{"compound": "PtCu2Al", "space_group": "P4/mmm", "method": "r2SCAN", "Debye temperature from elastic wave velocities [K]": 338.7}
{"compound": "NbRuCoAl", "space_group": "Pmmm", "method": "PBEsol", "Debye temperature from elastic wave velocities [K]": 441.6}